Simulation summary

formula & symmetry & case & method & remark & result \\
\hline
(101)-oriented Ir$_3$Hf$_2$Mg surface & P4/mmm & 6.0 Å slab & r²SCAN+SOC & - & N(E) within ~0.2 eV of E$_F$ 0.564 states/eV per atom \\
RuO2 & P42/mnm & - & HSEsol & - & N(E) within ~0.4 eV of E$_F$ 0.235 states/eV per atom \\
(010)-oriented Ga$_3$NP$_2$ surface & Imm2 & 21.9 Å slab & DFT-LDA & - & CBM depth below vacuum 5.1 eV \\
Fe$_4$ZrP$_2$ & P4$_2$/mnm & - & GGA-PBEsol & - & N(E) within ~0.4 eV of E$_F$ 1.096 states/eV per atom; spin polarization P close to the Fermi level -2.89 %; highest spin moment of any atom 0.286 μ_B \\
K3ScTa2O9 & P-3m1 & W substituting for Ta, 1 in 6 & r2SCAN meta-GGA & - & unit-cell edge length a 5.716 Å; c lattice constant 7.017 Å; mean distance between the dopant and its 6 nearest neighbours 1.929 Å; relative change in mean atomic volume -0.788 % \\
ZnPd$_2$CoSc$_4$ & R$\bar{3}$m & neutral Pd-site vacancy, 32 atoms/cell & GGA-PBEsol & - & N(E) within ~0.4 eV of E$_F$ 0.691 states/eV per atom \\
(101)-oriented AuZrGe$_2$ surface & P4/nmm & 14.4 Å slab & r2SCAN meta-GGA & doubtful: it includes the strain energy of another functional's geometry & E$_{surf}$ 1.3 J m⁻² \\
NiWSi & - & (001) slab, thickness ≈ 10 Å, indices referred to the ordered cell, Co substituted for the outermost W & DFT-LDA & - & N(E) within ~0.2 eV of E$_F$ 0.896 states/eV per atom; highest spin moment of any atom 0.004 μ_B \\
ZnV$_8$ & I4/mmm & vanadium-site Cr (next to 12 V and 2 Zn), 1 out of 24 & GGA-PBEsol & - & N(E) within ~0.4 eV of E$_F$ 1.233 states/eV per atom \\
(100)-oriented SnPb$_4$Te$_5$ surface & I4/mmm & 4.5 Å slab & HSE06 hybrid DFT & doubtful: it includes the strain energy of another functional's geometry & E$_{surf}$ 0.2 J m⁻² \\
CaSn2Br6 & C2/m & - & HSE06 hybrid DFT & - & theoretical energy band gap 3.1 eV \\
(10$\bar{1}$0)-oriented Al$_3$CuPd$_2$La$_3$ surface & P$\bar{6}$2m & 6.3 Å slab & r2SCAN meta-GGA & - & N(E) within ~0.2 eV of E$_F$ 0.599 states/eV per atom \\
NiRhScSi$_3$ & C2/m & Si-site Ga (3-fold site), 1 out of 24 & vdW-DF-cx & - & N(E) within ~0.4 eV of E$_F$ 0.379 states/eV per atom \\
RhIr$_2$Cr & Amm2 & - & GGA-PBEsol & - & N(E) within ~0.4 eV of E$_F$ 0.904 states/eV per atom; spin polarization P close to the Fermi level 11.70 %; highest spin moment of any atom 0.486 μ_B \\
D022 Pd$_3$Ta & - & Pd-site Sc (site 1 of 2), 1 out of 27 & GGA-PBEsol & - & N(E) within ~0.4 eV of E$_F$ 0.459 states/eV per atom \\
PdN$_2$O$_6$ & P2$_1$/c & - & rVV10 & doubtful & hole effective mass (harmonic mean over directions) 3.688 m_0 \\
ordered Hf$_{0.75}$Ti$_{0.25}$N & C2/m & N-site B (site 1 of 5), 1 out of 24 & GGA-PBEsol & - & energy of substitution 2.4 eV \\
Li3AlGa2O6 & C2/m & neutral Li vacancy (site 2 of 2), 36-atom cell, from the pure elements & PBEsol+D3 & doubtful: it includes the strain energy of another functional's geometry & E$_{form}$ 5.3 eV \\
Ta$_2$Zr & Fd$\bar{3}$m & neutral Ta-site vacancy, 24-site supercell, μ_Ta at the Ta-rich limit & HSE06 hybrid DFT & doubtful: it includes the strain energy of another functional's geometry & E$_{form}$ 1.1 eV \\
(010)-oriented Ga$_3$Co$_2$La$_3$ surface & C2/m & 4.4 Å slab & PBEsol+DMFT & - & largest persistent d-electron local moment in the paramagnet 0.059 μ_B; largest instantaneous d-shell moment m$_{inst}$ 1.376 μ_B; ratio of the quasiparticle effective mass to the band mass 1.084 \\
In$_3$Cu$_8$Ag & P3m1 & - & BEEF-vdW & - & N(E) within ~0.4 eV of E$_F$ 0.308 states/eV per atom \\
(10$\bar{1}$0)-oriented Sn$_3$Co$_2$RuSc$_3$ surface & P$\bar{6}$2m & 19.2 Å slab & BEEF-vdW & - & N(E) within ~0.2 eV of E$_F$ 0.704 states/eV per atom; spin polarization P close to the Fermi level 0.70 %; highest spin moment of any atom 0.477 μ_B \\
MoTa$_2$Ti & Immm & - & GGA-PBEsol & - & V/N 17 Å^3/atom \\
TiPtAu & P4/nmm & (001) surface, 8.5 Å film & AM05 & - & electron work function 4.8 eV \\
InBiSe$_3$ & Pnma & - & GGA-PBEsol & without LO-TO splitting & ω$_{max}$(Γ) 204 cm-1 \\
Hg$_2$Cd$_2$Se$_3$Te & P3m1 & Se-site P (next to 1 Cd and 3 Hg), 1 out of 12 & r²SCAN+SOC & doubtful: it includes the strain energy of another functional's geometry & energy of substitution 1.4 eV \\
Ru$_3$Ta & - & (0001) slab, with a thickness of about 9 Å & HSE06 hybrid DFT & - & N(E) within ~0.2 eV of E$_F$ 0.685 states/eV per atom \\
Mn$_9$SiGe$_2$ & P$\bar{3}$m1 & - & vdW-DF-C09 & - & magnetic moment per atom 1.7 μB/atom \\
ZnAgAu$_2$ & - & (110) slab, roughly 10 Å in thickness, outermost Ag sites occupied by Cu & GGA-PBEsol & doubtful & electron work function 4.7 eV \\
HgZn3Te4 & Cm & (010) surface, 6.5 Å film & GGA-PBEsol & - & E$_{surf}$ 0.3 J m⁻² \\
SnSi2N4 & P21/m & - & MACE-MPA-0 (machine-learned potential) & - & E$_{form}$ -0.6 eV/atom \\
WMoSi$_3$C$_5$ & Cm & - & r2SCAN meta-GGA & - & V/N 12 Å^3/atom \\